First-principles data

1. rhombohedral BiAlO3 (R3c), +1.6% biaxial strain in the (11-20) plane: DFT (PBEsol) (remark: without LO-TO splitting) highest-frequency Γ mode without LO–TO splitting 703 cm-1
2. CaSF (C2/m, #12): HSE06 hybrid DFT (remark: without LO-TO splitting) highest-frequency Γ mode without LO–TO splitting 536 cm-1
3. WIr2In (P4/mmm): HSE12s+SOC (remark: without LO-TO splitting) highest-frequency Γ mode without LO–TO splitting 210 cm-1
4. stannite CdCu2SiTe4, +3% biaxial strain in the (110) plane, other dimensions held: r2SCAN meta-GGA (remark: without LO-TO splitting) highest-frequency Γ mode without LO–TO splitting 326 cm-1
5. KHBr2 (R-3m, #166), -1.2% uniaxial strain along [1-100]: DFT (PBEsol) (remark: without LO-TO splitting) highest-frequency Γ mode without LO–TO splitting 976 cm-1
6. YCdCsF6 (P312, #149), on the lattice of RbCdYF6: HSE06 hybrid DFT (remark: without LO-TO splitting) highest-frequency Γ mode without LO–TO splitting 462 cm-1
7. CaO2 (Cmcm), on the lattice of SrO2: DFT (PBEsol) (remark: without LO-TO splitting) highest-frequency Γ mode without LO–TO splitting 864 cm-1
8. RhTi3 (Cmcm, #63): DFT (PBEsol) (remark: without LO-TO splitting) highest-frequency Γ mode without LO–TO splitting 310 cm-1
9. Hf3TiP4 (P3m1), at 5 GPa: DFT (PBEsol) (remark: without LO-TO splitting) highest-frequency Γ mode without LO–TO splitting 423 cm-1
10. AgZr2Sc2 (I4/mmm, #139): DFT (PBEsol) (remark: without LO-TO splitting) highest-frequency Γ mode without LO–TO splitting 186 cm-1
11. Mn3Mg3Se4Te2 (P3m1, #156), +3% biaxial strain in the (0001) plane: r2SCAN meta-GGA (remark: not the ground state; without LO-TO splitting) highest-frequency Γ mode without LO–TO splitting 299 cm-1
12. Nb2YK3O8 (P-3m1, #164): MACE-MPA-0 (machine-learned potential) (remark: without LO-TO splitting) highest-frequency Γ mode without LO–TO splitting 860 cm-1
13. Cr4MnCaSe8 (F-43m, #216): r2SCAN meta-GGA (remark: without LO-TO splitting) highest-frequency Γ mode without LO–TO splitting 285 cm-1
14. ordered In0.25Ga0.75P0.75Sb0.25 (P3m1, #156), +0.8% biaxial strain in the (11-20) plane: PET-OMat-S (machine-learned potential) (remark: without LO-TO splitting) highest-frequency Γ mode without LO–TO splitting 342 cm-1
15. TiNbWCu (Pmmm): MACE-MPA-0 (machine-learned potential) (remark: without LO-TO splitting) highest-frequency Γ mode without LO–TO splitting 222 cm-1
16. ZnPb6STe6 (R3m, #160): HSE06 hybrid DFT (remark: doubtful: the cells may differ in a second way, such as a distortion that only some of them made, so their differences needn't come from the stated change; without LO-TO splitting) highest-frequency Γ mode without LO–TO splitting 195 cm-1